Ga2NAs (R3m, No. 160), point defect S_N, substituted fraction x = 1/7; PBE (remark: doubtful: it includes the strain energy of another functional's geometry); substitutional energy: -1.4 eV
TiSn3S7Se (Cm, No. 8), point defect Bi_Sn (next to 6 S), substituted fraction x = 1/6; revTPSS (remark: doubtful: it includes the strain energy of another functional's geometry); substitutional energy: 1.1 eV
indium aluminum oxide InAlO2 (P63/mmc, No. 194), point defect Cd_In, substituted fraction x = 1/8; PBEsol (remark: doubtful); substitutional energy: 0.5 eV
titanium tantalum tungsten nitride TiTaWN3 (P3m1, No. 156), point defect C_N (next to 3 Ta and 3 W), substituted fraction x = 1/12; SCAN (remark: doubtful: it includes the strain energy of another functional's geometry); substitutional energy: 0.7 eV
Ge5Si (Cm, No. 8), point defect Sb_Ge (next to 2 Ge and 2 Si), +1% biaxial strain in the (001) plane, 1/25 doping; PBE (remark: doubtful: it includes the strain energy of another functional's geometry); substitutional energy: 0.9 eV
hafnium niobium carbide Hf3Nb2C5 (C2/m, No. 12), point defect N_C (site 3 of 3), substituted fraction x = 1/15; PBEsol (remark: doubtful: it relaxed to a cell whose proportions differ from the given one's by over 8%); substitutional energy: -1.6 eV
intermetallic MoPb2 (P3212, No. 153), point defect P_Pb, substituted fraction x = 1/18; PBEsol; substitutional energy: -1.0 eV
Al4PAs3 (Amm2, No. 38), point defect Sn_As (site 2 of 2), substituted fraction x = 1/12; vdW-DF2 (remark: doubtful: it includes the strain energy of another functional's geometry); substitutional energy: 2.7 eV
Hf3SSe4Te (P3m1, No. 156), point defect Sb_Te, substituted fraction x = 1/4; r2SCAN (remark: doubtful: it includes the strain energy of another functional's geometry); substitutional energy: 1.5 eV
NbTaS2Se2 (P3m1, No. 156), point defect As_S (next to 3 Ta), substituted fraction x = 1/8; MACE-MPA-0 (machine-learned potential) (remark: doubtful: it includes the strain energy of another functional's geometry); substitutional energy: 1.8 eV
tantalum selenide TaSe2 (P63/mmc, No. 194), substitutional vanadium on the Ta site, substituted fraction x = 1/8; MACE-MPA-0 (machine-learned potential) (remark: doubtful: it includes the strain energy of another functional's geometry); substitutional energy: 0.5 eV
alpha-Si3N4 (P31c, No. 159), point defect S_N (site 2 of 4), substituted fraction x = 1/16; PBE+D3 (remark: doubtful: it includes the strain energy of another functional's geometry); substitutional energy: 6.0 eV